a perovskite cell of 8 CaTiO3 units with co-substitution of 1 Ti by Nb and 1 O by N (relaxed to zero stress, lowest-energy configuration sampled, SG P1) was studied in DFT-PBEsol (remark: not checked against measurements), where its min. optical phonon freq. at Γ (40 atoms/cell, no NAC) equals 73 cm^-1 and its highest zone-centre optical phonon frequency in the 40-atom cell without LO-TO splitting equals 901 cm^-1.

rutile TiO2 with 2 Sc for Ti and 1 O vacancy in 8 formula units (lowest arrangement found, (110) film clamped to the lattice of MoO2, space group Cm) was studied in DFT-PBEsol (remark: not checked against measurements; for one orientation of the dopants), where its min. optical phonon freq. at Γ (23 atoms/cell, no NAC) equals 87 cm^-1 and its highest zone-centre optical phonon frequency in the 23-atom cell without LO-TO splitting equals 870 cm^-1.

Within DFT-PBEsol, Sr3Sn2O7 in the Ruddlesden-Popper structure (stress-free, space group Cmc21) (remark: not checked against measurements) is found to have a min. optical phonon freq. at Γ (24 atoms/cell, no NAC) of 81 cm^-1 and a highest zone-centre optical phonon frequency in the 24-atom cell without LO-TO splitting of 714 cm^-1.

Within DFT-PBEsol, anatase-type TiO2 (pseudomorphic (001) layer, equibiaxial strain -1%, crystal symmetry I41/amd) (remark: not checked against measurements) is found to have a min. optical phonon freq. at Γ (24 atoms/cell, no NAC) of 67 cm^-1 and a highest zone-centre optical phonon frequency in the 24-atom cell without LO-TO splitting of 824 cm^-1.

Within DFT-PBEsol, rutile TiO2 with 1 Ti replaced by Al and 1 by P in a supercell of 8 formula units (relaxed to zero stress, lowest-energy configuration sampled, SG P1) (remark: not checked against measurements) is found to have a min. optical phonon freq. at Γ (24 atoms/cell, no NAC) of 96 cm^-1 and a highest zone-centre optical phonon frequency in the 24-atom cell without LO-TO splitting of 1018 cm^-1.

GdScO3 crystallized in a perovskite lattice (orthorhombic Pnma, zero stress) was studied in DFT-PBEsol (remark: not checked against measurements), where its min. optical phonon freq. at Γ (20 atoms/cell, no NAC) equals 81 cm^-1 and its highest zone-centre optical phonon frequency in the 20-atom cell without LO-TO splitting equals 660 cm^-1.

a rutile TiO2/HfO2 (001) superlattice (repeat unit of 3 + 3 cation layers, cell fully relaxed in Pm symmetry) was studied in DFT-PBEsol (remark: not checked against measurements; functionals give different space groups), where its min. optical phonon freq. at Γ (36 atoms/cell, no NAC) equals 45 cm^-1 and its highest zone-centre optical phonon frequency in the 36-atom cell without LO-TO splitting equals 808 cm^-1.

KTaO3 crystallized in a perovskite lattice (stress-free, space group Pm-3m) was studied in DFT-PBEsol (remark: not checked against measurements), where its min. optical phonon freq. at Γ (20 atoms/cell, no NAC) equals 56 cm^-1 and its highest zone-centre optical phonon frequency in the 20-atom cell without LO-TO splitting equals 920 cm^-1.

Within DFT-PBEsol, CdSnO3 crystallized in a perovskite lattice (orthorhombic Pnma, zero stress) (remark: not checked against measurements) is found to have a min. optical phonon freq. at Γ (20 atoms/cell, no NAC) of 38 cm^-1 and a highest zone-centre optical phonon frequency in the 20-atom cell without LO-TO splitting of 680 cm^-1.

Within DFT-PBEsol, perovskite-phase SrTiO3 with 1 bismuth and 1 lithium co-substituted for strontium in every 4 formula units (cell relaxed to zero stress, most favorable configuration found, in space group Pm) (remark: not checked against measurements) is found to have a min. optical phonon freq. at Γ (20 atoms/cell, no NAC) of 82 cm^-1 and a highest zone-centre optical phonon frequency in the 20-atom cell without LO-TO splitting of 810 cm^-1.

a TiO2/SnO2 superlattice (anatase structure, (001) orientation) (3 + 1 cation planes per period, cell relaxed to zero stress, P-4m2) was studied in DFT-PBEsol (remark: not checked against measurements), where its min. optical phonon freq. at Γ (24 atoms/cell, no NAC) equals 58 cm^-1 and its highest zone-centre optical phonon frequency in the 24-atom cell without LO-TO splitting equals 803 cm^-1.

Within DFT-PBEsol, perovskite SrTiO3 with 1 La for Sr and 1 Li for Sr in 8 formula units (lowest arrangement found, stress-free, space group Amm2) (remark: not checked against measurements) is found to have a min. optical phonon freq. at Γ (40 atoms/cell, no NAC) of 49 cm^-1 and a highest zone-centre optical phonon frequency in the 40-atom cell without LO-TO splitting of 821 cm^-1.

Within DFT-PBEsol, Hf-substituted rutile TiO2 (1 Hf_Ti per 8-f.u. cell) (pseudomorphic (001) layer, equibiaxial strain -2%, crystal symmetry C2/m) (remark: not checked against measurements) is found to have a min. optical phonon freq. at Γ (24 atoms/cell, no NAC) of 45 cm^-1 and a highest zone-centre optical phonon frequency in the 24-atom cell without LO-TO splitting of 843 cm^-1.

a perovskite cell of 8 SrTiO3 units with co-substitution of 2 Sr by La and 2 Ti by Ga (Cm (No. 8), one SQS, σ_ij = 0) was studied in DFT-PBEsol (remark: not checked against measurements), where its min. optical phonon freq. at Γ (40 atoms/cell, no NAC) equals 27 cm^-1 and its highest zone-centre optical phonon frequency in the 40-atom cell without LO-TO splitting equals 797 cm^-1.

Within DFT-PBEsol, NdLuO3 crystallized in a perovskite lattice (orthorhombic Pnma, zero stress) (remark: not checked against measurements) is found to have a min. optical phonon freq. at Γ (20 atoms/cell, no NAC) of 69 cm^-1 and a highest zone-centre optical phonon frequency in the 20-atom cell without LO-TO splitting of 644 cm^-1.

a perovskite (SrHfO3)_8 cell with 1 O missing and Mg occupying 1 of the Hf positions (relaxed to zero stress, lowest-energy configuration sampled, SG P1) was studied in DFT-PBEsol (remark: not checked against measurements), where its min. optical phonon freq. at Γ (39 atoms/cell, no NAC) equals 59 cm^-1 and its highest zone-centre optical phonon frequency in the 39-atom cell without LO-TO splitting equals 833 cm^-1.

CaZrO3 crystallized in a perovskite lattice (pseudomorphic (001) layer, equibiaxial strain +1%, crystal symmetry P21/m) was studied in DFT-PBEsol (remark: not checked against measurements), where its min. optical phonon freq. at Γ (20 atoms/cell, no NAC) equals 75 cm^-1 and its highest zone-centre optical phonon frequency in the 20-atom cell without LO-TO splitting equals 751 cm^-1.

Within DFT-PBEsol, Ge-substituted perovskite SrTiO3 (1 Ge on Ti sites per 4 formula units) (SG P4/m, σ_ij = 0) (remark: not checked against measurements) is found to have a min. optical phonon freq. at Γ (20 atoms/cell, no NAC) of 45 cm^-1 and a highest zone-centre optical phonon frequency in the 20-atom cell without LO-TO splitting of 823 cm^-1.

a coherent, periodic multilayer of rock-salt-type MgO and BeO with layers parallel to (001) (2 and 1 cation planes in turn, stress-free, space group Cc) was studied in DFT-PBEsol (remark: not checked against measurements; the rock-salt cell is probably only metastable; functionals give different forms of the rock-salt cell; functionals give different space groups), where its min. optical phonon freq. at Γ (24 atoms/cell, no NAC) equals 125 cm^-1 and its highest zone-centre optical phonon frequency in the 24-atom cell without LO-TO splitting equals 908 cm^-1.

BaZrO3 crystallized in a perovskite lattice ((110) film at +2% biaxial strain, space group Ibam) was studied in DFT-PBEsol (remark: not checked against measurements), where its min. optical phonon freq. at Γ (20 atoms/cell, no NAC) equals 36 cm^-1 and its highest zone-centre optical phonon frequency in the 20-atom cell without LO-TO splitting equals 760 cm^-1.

Within DFT-PBEsol, rutile TiO2 with 1 Mg for Ti and 1 O vacancy in 8 formula units (lowest arrangement found, stress-free, space group Cm) (remark: not checked against measurements) is found to have a min. optical phonon freq. at Γ (23 atoms/cell, no NAC) of 33 cm^-1 and a highest zone-centre optical phonon frequency in the 23-atom cell without LO-TO splitting of 846 cm^-1.

Be-doped rock-salt MgO (4 Be replacing Mg in 16 formula units) (model: one quasi-random cell, film orientation: (001), biaxial strain: -1%, space group: P1) was studied in DFT-PBEsol (remark: not checked against measurements), where its min. optical phonon freq. at Γ (32 atoms/cell, no NAC) equals 170 cm^-1 and its highest zone-centre optical phonon frequency in the 32-atom cell without LO-TO splitting equals 959 cm^-1.

Within DFT-PBEsol, PbTiO3 crystallized in a perovskite lattice ((001) film at +1% biaxial strain, space group Amm2) (remark: not checked against measurements) is found to have a min. optical phonon freq. at Γ (20 atoms/cell, no NAC) of 23 cm^-1 and a highest zone-centre optical phonon frequency in the 20-atom cell without LO-TO splitting of 788 cm^-1.

Within DFT-PBEsol, Ba4Sn3O10 in the Ruddlesden-Popper structure (SG I4/mmm, σ_ij = 0) (remark: not checked against measurements) is found to have a min. optical phonon freq. at Γ (34 atoms/cell, no NAC) of 39 cm^-1 and a highest zone-centre optical phonon frequency in the 34-atom cell without LO-TO splitting of 729 cm^-1.

rutile-structured TiO2 with W-for-Ti and N-for-O substitutions (1 and 2, respectively, per 8-f.u. supercell) (most stable configuration found, cell and ions fully relaxed, Cm symmetry) was studied in DFT-PBEsol (remark: not checked against measurements), where its min. optical phonon freq. at Γ (24 atoms/cell, no NAC) equals 36 cm^-1 and its highest zone-centre optical phonon frequency in the 24-atom cell without LO-TO splitting equals 1008 cm^-1.

TiO2:La (rutile, 2 La_Ti + 1 V_O in 8 f.u.) ((101) film strained to lattice-match MoO2, minimum-energy configuration among those sampled, P1 space group) was studied in DFT-PBEsol (remark: not checked against measurements; the rutile cell is probably only metastable; the rutile cell is partly reconstructed; for one orientation of the dopants), where its min. optical phonon freq. at Γ (23 atoms/cell, no NAC) equals 58 cm^-1 and its highest zone-centre optical phonon frequency in the 23-atom cell without LO-TO splitting equals 853 cm^-1.

anatase-phase TiO2 in which silicon replaces 1 of the titanium atoms in 8 formula units (pseudomorphic (001) layer, equibiaxial strain 0%, crystal symmetry P-42m) was studied in DFT-PBEsol (remark: not checked against measurements), where its min. optical phonon freq. at Γ (24 atoms/cell, no NAC) equals 70 cm^-1 and its highest zone-centre optical phonon frequency in the 24-atom cell without LO-TO splitting equals 827 cm^-1.

anatase TiO2 co-doped with 1 Y on Ti and 1 Cl on O sites per 16 formula units (cell relaxed to zero stress, most favorable configuration found, in space group Pm) was studied in DFT-PBEsol (remark: not checked against measurements), where its min. optical phonon freq. at Γ (48 atoms/cell, no NAC) equals 51 cm^-1 and its highest zone-centre optical phonon frequency in the 48-atom cell without LO-TO splitting equals 846 cm^-1.

a (001) superlattice composed of the perovskites SrTiO3 and BaTiO3 (alternating 3 and 1 cation planes, zero stress, space group Pc) was studied in DFT-PBEsol (remark: not checked against measurements), where its min. optical phonon freq. at Γ (40 atoms/cell, no NAC) equals 35 cm^-1 and its highest zone-centre optical phonon frequency in the 40-atom cell without LO-TO splitting equals 817 cm^-1.

Within DFT-PBEsol, rutile TiO2 with 1 Al for Ti and 1 Ta for Ti in 8 formula units (lowest arrangement found, (101) film clamped to the lattice of SnO2, space group P1) (remark: not checked against measurements; for one orientation of the dopants) is found to have a min. optical phonon freq. at Γ (24 atoms/cell, no NAC) of 49 cm^-1 and a highest zone-centre optical phonon frequency in the 24-atom cell without LO-TO splitting of 800 cm^-1.

Sc-substituted perovskite SrHfO3 (1 Sc_Hf + 1 H_i per 8 f.u.) (relaxed to zero stress, lowest-energy configuration sampled, SG P1) was studied in DFT-PBEsol (remark: not checked against measurements), where its min. optical phonon freq. at Γ (41 atoms/cell, no NAC) equals 69 cm^-1 and its highest zone-centre optical phonon frequency in the 41-atom cell without LO-TO splitting equals 3045 cm^-1.

Within DFT-PBEsol, perovskite SrTiO3 with 2 Y for Sr and 2 Al for Ti in 8 formula units (one quasi-random cell, stress-free, space group P1) (remark: not checked against measurements) is found to have a min. optical phonon freq. at Γ (40 atoms/cell, no NAC) of 69 cm^-1 and a highest zone-centre optical phonon frequency in the 40-atom cell without LO-TO splitting of 804 cm^-1.